Crystal  Space group  System  Functional  Remark  Result
trigonal AgAu2In2  P-3m1  -  MACE-MPA-0 (machine-learned potential)  -  bulk elastic modulus 64 GPa
tetragonal Pd5LiAs  P4/mmm  -  GGA-PBEsol  without LO-TO splitting  top zone-centre optical mode 345 cm-1
cubic CsO4I  F-43m  -  DFT-LDA  without LO-TO splitting  top zone-centre optical mode 782 cm-1
orthorhombic TlLiCl2  Cmcm  under biaxial strain of +1.5% in the (010) plane  GGA-PBEsol  without LO-TO splitting  top zone-centre optical mode 359 cm-1
tetragonal Al4GaN5  I-4  -  GGA-PBEsol  -  elastic stiffness coefficient c33 283.5 GPa; elastic stiffness coefficient c44 172.1 GPa; ν_H 0.255; empirically estimated Vickers hardness 17.48 GPa; speed of sound (longitudinal, polycrystalline) 9.553 km s⁻¹; transverse acoustic velocity v_T in polycrystalline form 5.476 km s⁻¹
trigonal Zn2SrBa2  P-3m1  -  HSE  -  volume per atom 40.1 Å³ per atom
rhombohedral Pd3Al  R-3m  -  r²SCAN  -  mean density of states in a window of roughly ±0.4 eV centred on E_F 0.708 states/eV per atom; highest phonon frequency at q = 0 for the cell used in the calculation 245.7 cm-1
hexagonal SnCdCa  P6_3mc  -  r²SCAN  -  lowest zone-center optical phonon frequency (negative if imaginary) 71.77 cm-1
triclinic RbCs3As4H4  P1  at 1 GPa  GGA-PBEsol  without LO-TO splitting  top zone-centre optical mode 1927 cm-1
BiSbSeTe2  P2/m  +0.75% uniaxial strain along [010]  HSE12  -  theoretical lowest direct bandgap 0.615 eV
orthorhombic CdNa2I4  Cmmm  -  r²SCAN+D3(BJ)-ATM  -  static ε_r 7.4
triclinic SnAlAgTe3S  P1  -  DFT-LDA  doubtful: it includes the strain energy of another functional's geometry  formation energy referenced to the I-4 phases of AgAlSnTe4 and AgAlSnS4 13.25 meV atom⁻¹
tetragonal SiGe3O8  P-4  -  HISS  doubtful: it includes the strain energy of another functional's geometry  formation energy referenced to the I-42d phases of SiO2 and GeO2 6.878 meV atom⁻¹
orthorhombic AgRbH2Br4  I222  -  PBEsol+D3  -  electron band mass 0.35 m0
antiperovskite Ca3NBi  -  -  sX-LDA  -  theoretical bandgap energy 0.73 eV
monoclinic Mg2Ba2Te3Se  Pm  -  DFT-LDA  -  formation enthalpy -1.39 eV/atom